DFT results

Rb2HfGe3O9 (space group P63/m) / r²SCANh / atomic volume 15.8 Å^3/atom
silicon carbide (SiC) (space group R-3m), (11-23) facet / r2SCAN / γ_surf 3.13 J/m^2 [experiment: SiC (hexagonal, P63mc): mean surface energy = 3 J/m²]
Ba3Cu2O5 (space group Immm) / Boltzmann equation in the hybrid HSE06 (remark: without scattering by spins) / ratio of κL along the most conductive direction to that along the least conductive at 300 K (Boltzmann transport, HSE06) 1.42 / lowest directional lattice thermal conductivity at 300 K from the Boltzmann transport equation with HSE06 3.74 W/m-K / directionally averaged HSE06 κL at 300 K 4.47 W/m-K
BiMgSiS4 (space group P4/nnc) / r2SCAN (remark: without LO-TO splitting) / highest-frequency Γ mode without LO–TO splitting 551 cm^-1
PtZn4 (space group P213) / r2SCAN / ρ_calc 10.49 g cm⁻³ / energy relative to the most stable decomposition products 42 meV per atom / E_coh 2.63 eV/atom / D(EF) 0.22 per eV per atom
PbCu2O4 (space group I41/a) / Meep, on r²SCAN+U with the gap of HSE06 / extinction ratio of the wire grid at 193 nm 12.6 dB / WGP transmittance at 193 nm 35 %
K2Ag2Au (space group Immm) / r²SCAN+rVV10, for the best-conducting or the mean polarisation (remark: above a zero of ε1 at 0.98 eV that is too damped to count) / first plasmon energy Ep (best-conducting or mean polarisation) 6.40 eV
Ti4Ta2O13 (space group C2/c) / r²SCANh / calculated direct band gap 3.82 eV / calculated band-gap energy (incl. SOC) 3.82 eV / ρ_calc 6.19 g cm⁻³ / energy relative to the most stable decomposition products 27 meV per atom
ordered Hg0.5Cd0.5As2 (space group Pc) / r²SCAN+rVV10 / calculated bandgap energy 0.90 eV
GaAl3P2S3 (space group P21), (101) facet / r2SCAN (remark: perhaps lowered by a distortion) / γ_surf 0.60 J/m^2
CsRb8AuO (space group Cmcm), wavelength: 633, thickness: 10 / r²SCAN, for the best-conducting or the mean polarisation / first plasmon energy Ep (best-conducting or mean polarisation) 2.59 eV
SnGeSe2 (space group Cm), temperature: 900, bands: hse06, carriers: holes, doping: 19 / r²SCAN's bands fitted to HSE06's (with spin-orbit coupling) / Eg used (HSE06+SOC) 0.45 eV
BaIn4Se7 (space group Pc), temperature: 300 / HSE06 / κph at 300 K along the most thermally conductive direction, from the BTE at the HSE06 level 0.42 W/m-K / average isotopically pure lattice thermal conductivity at 300 K (BTE, HSE06) 0.37 W/m-K / relative contribution of four-phonon processes to the scattering of heat-carrying modes at 300 K, from the Boltzmann transport equation with HSE06 18.0 % / HSE06 BTE mean free path Λ50 at 50% thermal conductivity accumulation at 300 K 12.6 nm / 300 K lattice thermal conductivity (LTC) along a from the Peierls–Boltzmann equation using HSE06 0.41 W/m-K / κL along b at 300 K (BTE, HSE06) 0.35 W/m-K
antimony telluride (Sb2Te3) (space group Pnma), temperature: 600, bands: hse06, carriers: electrons, doping: 19 / phonons at Γ and the response to a field (r²SCAN+rVV10) / total (electronic + ionic) dielectric constant passed to AMSET 64.1 / effective phonon energy for polar optical scattering 14 meV
MgNiMnF6 (space group P42nm), temperature: 300, mass of: Mg, mass: 57.0 / Boltzmann equation in r²SCAN+U, with Mg's mass set to 57 (remark: without scattering by spins) / directionally averaged κL at 300 K from the r2SCAN+U phonon BTE with one element's mass altered 8.85 W/m-K / phonon thermal conductivity κph in the best heat-conducting direction at 300 K with the mass of one atomic species altered (Boltzmann transport, r2SCAN with a Hubbard U correction) 10.88 W/m-K / r2SCAN+U BTE phonon thermal conductivity κph in the direction of poorest heat conduction at 300 K, with one element's atomic mass changed 7.84 W/m-K / max/min anisotropy of κ_lat at 300 K from the r2SCAN+U phonon BTE with mass substitution on one element 1.39 / average isotopically pure lattice thermal conductivity at 300 K (BTE, r2SCAN+U, atomic mass of one element modified) 8.95 W/m-K / κL along a at 300 K (r2SCAN+U BTE, one element's mass changed) 7.84 W/m-K
MgHg2CdTe4 (space group I-42m) / AMSET without the carriers' screening of phonons (r²SCAN's bands fitted to HSE06's, with spin-orbit coupling) / p-type carrier mobility at 300 K computed with AMSET 34 cm2/V·s / AMSET power factor S²σ at optimal hole doping at 300 K 6.7 μW/(cm K²) / AMSET thermopower at 300 K for 10¹⁹ cm⁻³ hole doping 287 μV K⁻¹ / p-type zT_max at 300 K for an assumed κ_lat 0.17 / AMSET-calculated p-type mobility at 300 K along the axis with the second-highest mobility 34 cm2/V·s / inverse hole lifetime due to polar phonons in the impurity-free crystal at 300 K 92.2 per ps